Simulation summary

When the MgHfZr4N6 (10-14) surface (#164) is calculated with r2SCAN, the work function is 2.20 eV.
When the Cu3Au-type Pd3Pb (110) surface is calculated with r2SCAN, the work function is 4.28 eV.